SevenNet-0 (machine-learned potential) gives Ga2PAs in F-43m an energy relative to the P-4m2 ordering of 3.905 meV/atom.